Calculated properties

formula & space group & case & method & remark & result \\
\hline
TiN & Fm-3m & Ti vacancy at the top of the slip by 1/2[1-10] on (110) & r2SCAN & not checked against measurements & E_seg at the site nearest the fault plane, negative for binding -0.140 eV \\
tungsten & Im3̄m, #229 & substitutional Hf on the W site at the maximum of the generalized stacking fault energy (GSFE) curve for 1/2[11̄1] slip on the (110) plane & r2SCAN & not checked against measurements & E_seg at the site nearest the fault plane, negative for binding -0.251 eV; Δγ per 1% of sites (dilute random solution estimate) -3.7 mJ/m² \\